Simulation summary

Task: estimate the SevenNet-0+D3(BJ) (machine-learned potential) result for YIn5O9 (Cm) (remark: doubtful: the cell and its end members may not have kept one structure).
Answer: ΔE_mix vs. C2/m Y2O3 and C2/m In2O3 1.453 meV/atom

Task: estimate the r²SCAN result for Ag2CuAl3 (P3m1).
Answer: calculated band gap 0.00 eV

Q: What does HSE06 give for HgBr3 (C2) (remark: doubtful: it relaxed to a cell whose proportions differ from the given one's by over 8%)?
A: The calculated band gap is 3.17 eV.

Task: estimate the r²SCAN result for Na2YBiTe3Se (Pm).
Answer: calculated minimum direct band gap 2.002 eV

Task: estimate the HSE06+D3(BJ) result for 2H-NbSe2 (+3% equibiaxial strain in (0001)) (remark: without LO-TO splitting).
Answer: highest phonon wavenumber at q = 0 (without LO–TO splitting) 301 cm⁻¹

Q: What does PBEsol give for CuAuAgIn (I-4m2) (on the lattice of PdAuAgIn)?
A: The lowest Γ-point phonon frequency excluding acoustic modes (imaginary reported as negative) is 90.46 cm⁻¹.

Task: estimate the PBEsol result for zircon (ZrSiO4) (+3% equibiaxial strain in (110)).
Answer: static k value 14.3
Experimentally, unstrained ZrSiO4 (tetragonal, I41/amd) has a static permittivity of 12.

Q: What does r²SCAN give for Ba3HfZrSnO9 (P3m1)?
A: The static k value is 28.2.

Q: What does CHGNet 0.3.0 (machine-learned potential) give for Sn2TiO4 (P42/mbc)?
A: The lowest Γ-point phonon frequency excluding acoustic modes (imaginary reported as negative) is 44.47 cm⁻¹.

Task: estimate the rVV10 result for In2Ga2Se3Te (R3m).
Answer: E_form -0.45 eV per atom

Task: estimate the PBEsol result for CsRbAu2Te2Se4 (C2) (+1% axial strain along [100] at fixed cross-section).
Answer: lowest Γ-point phonon frequency excluding acoustic modes (imaginary reported as negative) 20.31 cm⁻¹

Task: estimate the RS-DDH result for Lu2C3N6 (R-3c).
Answer: calculated band gap 6.33 eV

Q: What does MACE-MPA-0 (machine-learned potential) give for CaLa3Cd4Si4 (C2/m)?
A: The elastic-constant Debye temperature TD is 281.4 K.

Q: What does r²SCAN give for ZrZn5Ga (P4/mmm)?
A: The V/N is 17.0 A^3/atom.

Q: What does r²SCAN give for Zn2PN3 (Cmc21) (ε_[100] = +2%, uniaxial)?
A: The lowest Γ-point phonon frequency excluding acoustic modes (imaginary reported as negative) is 130.2 cm⁻¹, the ⟨ε∞⟩ is 5.035 and the n_avg (long-wavelength limit, mean over directions) is 2.244.

Q: What does MS-B86bl give for PrNiC2 (Amm2)?
A: The density of electronic states g(E) within roughly 0.2 eV on either side of the Fermi level is 0.614 states/eV per atom, the Fermi velocity averaged over the Fermi surface is 1.883 10⁵ m/s, the spin polarization around the Fermi energy is 44.95 % and the maximum spin magnetic moment on a single atom is 2.068 μB.

Q: What does HSE06 give for Fr2Ga2Bi2O (C2/m)?
A: The mean Bi-site bond distance (CN = 3) is 2.843 Å.

Q: What does r²SCAN give for Ag2ZnSiO4 (I-42m)?
A: The calculated density is 6.055 g/cc, the avg. NN distance rNN is 1.860 Å, the a is 4.324 Å, the lattice parameter c is 10.95 Å and the mean O-site bond distance (CN = 4) is 2.081 Å.

Q: What does RPA@r2SCAN give for SrS2 (Immm)?
A: The E_form is -1.69 eV per atom.

Task: estimate the HSE06 result for Nb3B4 (Immm).
Answer: calculated band gap 0.00 eV
In experiments on it, the band gap is 0 eV (metallic, no gap).

Q: What does PET-OMAD-S (machine-learned potential) give for In6NP2As3 (P3m1) (-1% equibiaxial strain in (0001))?
A: The V/N is 24.7 A^3/atom.

Task: estimate the r²SCAN result for ordered Cs0.75Na0.25Au (Pm-3m).
Answer: average electron effective mass 0.33 m₀

Q: What does PBEsol give for Ca4SbCl5 (Immm)?
A: The bulk elastic modulus is 32 GPa.

Task: estimate the PET-OMat-S (machine-learned potential) result for Ga5PBi3Sb (Imm2).
Answer: E_form -0.03 eV per atom

Q: What does r2SCAN+rVV10 give for CaLaAu2 (Fm-3m)?
A: The E_form is -0.86 eV per atom.

Task: estimate the LDA result for TaIr2Cu (I4/mmm).
Answer: V/N 14.1 A^3/atom

Q: What does GFN1-xTB (tight binding) give for Ti6SeO5 (P-62m) (+2% biaxial strain in the (10-10) plane)?
A: The strain energy is 8.202 meV/atom and the ⟨σ∥⟩ (tension positive) is 5.475 GPa.

Task: estimate the PBEsol result for MoIr5 (Cmmm) (at 16 GPa).
Answer: lowest Γ-point phonon frequency excluding acoustic modes (imaginary reported as negative) 124.6 cm⁻¹

Q: What does TM give for Hf4RhZn (P4/mmm) (+3% (001) biaxial strain, out-of-plane dimension fixed)?
A: The density of electronic states g(E) within roughly 0.2 eV on either side of the Fermi level is 0.627 states/eV per atom, the strain energy is 32.15 meV/atom and the ⟨σ∥⟩ (tension positive) is 8.868 GPa.

Task: estimate the PET-OMat-S (machine-learned potential) result for Ru3CN2 (Amm2).
Answer: E_form 0.66 eV per atom

Task: estimate the HSE06 result for TaOsRh2 (P4/mmm).
Answer: E_form -0.57 eV per atom

Task: estimate the PBEsol result for NiAl4 (I4/mmm).
Answer: bulk elastic modulus 103 GPa